Q: What does hybrid DFT (HSE06) give for Sc7P3 [P63mc]?
A: The density of states N(E) averaged over approximately E$_{F}$ ± 0.4 eV is 0.602 states/eV per atom.

Task: estimate the DFT-PBEsol result for the (010) surface of MgRh3In2 [Cmmm] (6.7 Å film).
Answer: surface energy 1.65 J/m2

Task: estimate the DFT (r2SCAN) result for neutral Nb on the Zn site (Nb$_{Zn}$) in tetragonal NbPd$_{6}$Zn [P4/mmm] (32 atoms per supercell).
Answer: average nearest-neighbor outward relaxation at the defect site -0.018 Å and largest displacement of a host atom 0.036 Å

Task: estimate the BEEF-vdW result for Mg at the Zn position (Mg$_{Zn}$) in cubic Fe$_{4}$TiZn [F$\bar{4}$3m] (sublattice concentration 1/4) (remark: doubtful).
Answer: density of states N(E) averaged over approximately E$_{F}$ ± 0.4 eV 0.863 states/eV per atom, spin polarization P close to the Fermi level -14.16 %, total magnetic moment per cell 24.62 μ_B and maximum local spin moment 1.870 μ_B

Task: estimate the vdW-DF-cx result for a neutral O vacancy defect (Vac$_{O}$) (3-fold site) in trigonal BaFeO$_{8}$S$_{2}$ [P$\bar{3}$] (36 atoms per supercell).
Answer: total magnetic moment per cell 12 μ_B and maximum local spin moment 3.605 μ_B

Task: estimate the vdW-DF2 result for Sb at the S position (Sb$_{S}$) (site 3 of 3) in trigonal Mo$_{2}$S$_{3}$Te$_{5}$W$_{2}$ [P3m1] (sublattice concentration 1/12) (remark: doubtful: the moment doesn't fit the electron count, so bands are partly filled on this k-mesh).
Answer: total magnetic moment per cell 0.705 μ_B and maximum local spin moment 0.088 μ_B

Q: What does hybrid DFT (HSE06) give for F substituting for O (next to 1 Ca and 2 Sn) in K2CaSnO4 [P2/m] (1 in 16) (remark: doubtful: it includes the strain energy of another functional's geometry)?
A: The substitution energy E$_{sub}$ is 0.04 eV.

Task: estimate the r²SCAN+SOC result for the (100) face of tetragonal Ir$_{2}$La$_{2}$P$_{3}$Pt$_{2}$ [I$\bar{4}$m2] (4.1 Å thick film).
Answer: vacuum work function 4.14 eV

Task: estimate the HISS result for a neutral Se vacancy defect (Vac$_{Se}$) (site 3 of 3) in trigonal Pt$_{5}$S$_{4}$Se$_{6}$ [P$\bar{3}$m1] (60 atoms per supercell).
Answer: calculated E$_{gap}$ (HOMO-LUMO) 0.139 eV

Q: What does vdW-DF3-opt2 give for a neutral interstitial Cu atom (Cu$_{i}$) in monoclinic Al$_{2}$GaIn$_{3}$P$_{6}$ [Cm] (relative to the pure elements, supercell of 36 atoms) (remark: doubtful: it includes the strain energy of another functional's geometry)?
A: The energy of formation is 1.74 eV.

Task: estimate the HISS result for a (0 1 0) slab of orthorhombic ordered Rb0.5K0.5C [Pnma] (d_slab = 14.3 Å).
Answer: calculated minimum direct energy gap 4.109 eV

Task: estimate the DFT (r2SCAN) result for Zr2AuAg [I4/mmm].
Answer: formation enthalpy -0.27 eV atom⁻¹

Task: estimate the DFT (r2SCAN) result for the (100) face of orthorhombic HgS [Pmmn] (8.4 Å thick film).
Answer: valence band maximum below the vacuum level 6.00 eV
As measured, HgS (phase not stated) has an ionisation energy of 5.9 eV (photoelectric threshold).

Task: estimate the GAM result for the (100) face of orthorhombic HgP$_{2}$ [Pna2$_{1}$] (19.6 Å thick film).
Answer: valence band maximum below the vacuum level 4.74 eV

Q: What does DFT (r2SCAN) give for orthorhombic CuHfLiS$_{4}$Zn [P222]?
A: The polycrystalline shear wave velocity is 2.095 km s⁻¹ and the θ$_{D}$ from the mean sound velocity is 256.5 K.

Task: estimate the DFT (LDA) result for a (110) film of ClLi (~12 Å thick, outermost Li replaced by Ag).
Answer: valence band maximum below the vacuum level 6.13 eV

Task: estimate the optB86b-vdW result for a neutral Se vacancy defect (Vac$_{Se}$) (site 2 of 2) in monoclinic Pt$_{3}$SSe$_{2}$Te$_{3}$ [Cm] (relative to the pure elements, supercell of 27 atoms) (remark: doubtful: it includes the strain energy of another functional's geometry).
Answer: energy of formation 1.77 eV

Q: What does vdW-DF-cx give for monoclinic Cl$_{6}$HgIr [C2]?
A: The calculated energy gap is 0.00 eV.

Task: estimate the DFT-PBEsol result for the (110) face of tetragonal RuTa$_{4}$W [P4/mmm] (9.0 Å thick film).
Answer: surface energy 2.96 J/m2

Task: estimate the DFT (r2SCAN) result for a neutral Cd vacancy defect (Vac$_{Cd}$) (site 1 of 2) in monoclinic Cd$_{2}$MgO$_{8}$Zn$_{5}$ [Pm] (32 atoms per supercell).
Answer: average nearest-neighbor outward relaxation at the defect site 0.069 Å and largest displacement of a host atom 0.123 Å

Task: estimate the hybrid DFT (HSE06) result for O at the N position (O$_{N}$) (next to 3 Hf, 2 N and 3 Ti) in hexagonal HfN$_{3}$TiZr [P$\bar{6}$m2] (sublattice concentration 1/24).
Answer: density of states N(E) averaged over approximately E$_{F}$ ± 0.4 eV 0.230 states/eV per atom

Task: estimate the HISS+SOC result for a (110) film of Al$_{2}$AsP (thickness ≈ 8 Å).
Answer: calculated energy gap 2.20 eV

Q: What does r²SCAN+rVV10 give for the (11-20) surface of Hf3NbN4 [R-3m] (4.7 Å film)?
A: The density of states N(E) averaged over approximately E$_{F}$ ± 0.2 eV is 0.689 states/eV per atom.

Q: What does DFT (r2SCAN) give for Ca at the La position (Ca$_{La}$) (8-fold site) in monoclinic La$_{2}$O$_{5}$Si (sublattice concentration 1/8)?
A: The total magnetic moment per cell is 1 μ_B and the maximum local spin moment is 0.376 μ_B.

Q: What does hybrid DFT (HSE06) give for Pd2NiSn4 [R-3m]?
A: The density of states N(E) averaged over approximately E$_{F}$ ± 0.2 eV is 0.293 states/eV per atom.

Task: estimate the DFT-PBEsol result for L12 Co$_{3}$Ti (remark: doubtful: the cells may be in different spin or electronic states, so their differences needn't come from the stated change).
Answer: spin polarization P close to the Fermi level -13.68 % and maximum local spin moment 0.265 μ_B

Q: What does DFT (r2SCAN) give for a neutral interstitial H atom (H$_{i}$) in rhombohedral AgPt$_{3}$Sc$_{4}$ [R$\bar{3}$m] (32 atoms per supercell)?
A: The density of states N(E) averaged over approximately E$_{F}$ ± 0.4 eV is 0.608 states/eV per atom.

Q: What does SG4 give for Cd at the Pd position (Cd$_{Pd}$) (site 2 of 3) in rhombohedral Mg$_{2}$Pd$_{3}$Sn$_{2}$ [R3m] (sublattice concentration 1/12) (remark: doubtful: it includes the strain energy of another functional's geometry)?
A: The substitution energy E$_{sub}$ is 1.86 eV.

Task: estimate the rev-vdW-DF2 result for a sheet of monoclinic Hf$_{4}$S$_{5}$SeTe$_{2}$ [Pm] (2-layer-thick film).
Answer: density of states N(E) averaged over approximately E$_{F}$ ± 0.2 eV 0.163 states/eV per atom

Q: What does r²SCAN+D3(BJ)-ATM give for the (010) surface of K2SrCd2O4 [C2/m] (7.4 Å film)?
A: The valence band maximum below the vacuum level is 4.07 eV.

Task: estimate the rVV10 result for a sheet of rhombohedral ClH$_{2}$La [R$\bar{3}$m] (1 layer thick).
Answer: electron band mass 1.99 m_e

Task: estimate the DFT (r2SCAN) result for cubic IrMnSnTi [F$\bar{4}$3m].
Answer: calculated energy gap 0.52 eV